compound, space group, theory, formation energy per atom [eV atom⁻¹], measured
CrTe6Ti2, "C2/m, no. 12", r2SCAN+rVV10, -0.68, -
BaDyLiTe3, "Cmcm, no. 63", r2SCAN+rVV10, -1.74, -
Ti4CuZnC2, P-6m2, r²SCAN, -0.54, -
Rb2BaPa2S7, I4/mmm, r2SCAN+rVV10, -1.91, -
Ga8O8Pt, "Fm-3m, no. 225", r²SCAN, -1.75, -
VW, Imma, r²SCAN, -0.08, -
Co3Ir, Pmmm, r²SCAN, 0.04, -
GeMg2SiSr2, "P-6m2, no. 187", r²SCAN, -0.48, -
Hf, "P6_3/mmc, no. 194", r²SCAN, 0.06, -
Fe2IrNi3, "P2_1/m, no. 11", r²SCAN, -0.11, -
CuFeO8P2Rb, "P2_1/c, no. 14", r2SCAN+U, -2.18, -
O2Si, "P2/c, no. 13", r²SCAN, -2.99, "O2Si (α-quartz, P3121): formation enthalpy -217 kcal/mol, or -3.137 eV/atom (298 K)"